Computed values

r2SCAN+rVV10 run on H4 Mn1 O4 Rb1 in P-1, triclinic finished: formation energy = -1.46 eV/atom
PBE run on zinc-blende cadmium(II) telluride finished: formation energy = -0.46 eV/atom [experimental value: formation enthalpy -92 kJ/mol (298 K)]
r²SCAN run on Al1 Cl3 I1 K1 in Pnma, orthorhombic finished: formation energy = -1.81 eV/atom
r²SCAN run on Cr1 O4 Ru1 in I41md, tetragonal finished: formation energy = -1.69 eV/atom
HSE06 run on Al1 H2 Rb1 in Cmcm, orthorhombic finished: formation energy = -0.21 eV/atom
r²SCAN run on CrFe2AlGe2 in Cmmm finished: formation energy = 0.03 eV/atom
PBE run on Ar1 F6 Na1 P1 in F-43m, cubic finished: formation energy = -2.35 eV/atom
optB86b-vdW run on Br2 H2 O1 in P21, monoclinic finished: formation energy = -0.58 eV/atom
r²SCAN run on B2 C1 Gd1 in Pmma, orthorhombic finished: formation energy = -0.50 eV/atom
r²SCAN run on As2 Au3 K1 Na2 in R-3m, rhombohedral finished: formation energy = -0.52 eV/atom
r²SCAN run on Co2 Ge3 S4 Se4 in I-4, tetragonal finished: formation energy = -0.34 eV/atom
r²SCAN run on Ag6 F3 K1 in R-3m, rhombohedral, spin-unpolarized finished: formation energy = -1.04 eV/atom
r2SCAN+D4 run on Br5 O1 P1 S1 in P-1, triclinic finished: formation energy = -0.49 eV/atom
r2SCAN+U+rVV10 run on Br6 Mn2 V1 in Pnnm, orthorhombic finished: formation energy = -1.19 eV/atom
r²SCAN run on Co2 H1 Hf1 P1 in Cmcm, orthorhombic finished: formation energy = -0.64 eV/atom
r2SCAN+rVV10 run on Co1 I3 Rb1 in Pm-3m, cubic finished: formation energy = -0.72 eV/atom
r²SCAN run on Cr1 Os4 Ti2 W1 in I4/mmm, tetragonal finished: formation energy = -0.32 eV/atom
r²SCAN run on Co1 H1 La1 P1 in P4/nmm, tetragonal finished: formation energy = -0.99 eV/atom
r²SCAN run on As1 Co1 Mn1 Zn1 in I41/amd, tetragonal finished: formation energy = -0.17 eV/atom
r²SCAN run on H1 La1 Os1 P1 in P4/nmm, tetragonal finished: formation energy = -0.93 eV/atom
r²SCAN run on corderoite (Hg3S2Cl2) in I213, cubic finished: formation energy = -0.54 eV/atom
r²SCAN run on Li2In3 in P4/m finished: formation energy = -0.28 eV/atom
r2SCANh run on Cd1 O2 Sr1 in R-3m, rhombohedral finished: formation energy = -1.93 eV/atom
r²SCAN run on LiOCN in R3m finished: formation energy = -1.07 eV/atom
r²SCAN run on Cs4 O6 Sr1 in P-6m2, hexagonal finished: formation energy = -1.15 eV/atom
r2SCAN+U run on weberite Na2NiFeF7 finished: formation energy = -2.71 eV/atom
r²SCAN run on Rb2PtHg in Fm-3m finished: formation energy = -0.02 eV/atom
r²SCAN run on metaboric acid (HBO2) in Cc, monoclinic finished: formation energy = -1.95 eV/atom [experimental value: HBO2 (phase not stated): formation enthalpy -794.25 kJ/mol, or -2.058 eV/atom (298.15 K)]
r2SCAN+U run on LiMg2MnO4 in Imma finished: formation energy = -2.54 eV/atom
r²SCAN run on Gd4 N2 S3 in C2/m, monoclinic finished: formation energy = -2.16 eV/atom
PBE run on In2 Pt3 Te1 Zr3 in Imm2, orthorhombic finished: formation energy = -0.88 eV/atom
PBE run on Ac1 Cl6 Cs3 in R-3, rhombohedral finished: formation energy = -2.25 eV/atom